Computed values

- cubic Mo (Im-3m, No. 229), Cu-C pair (Cu on Mo's site and interstitial C), supercell of 108 sites, pair distance 2.10 Å, 4 shared host neighbours, C with 5 neighbouring Mo: DFT (r2SCAN) shortest carbon-molybdenum distance 1.93 Å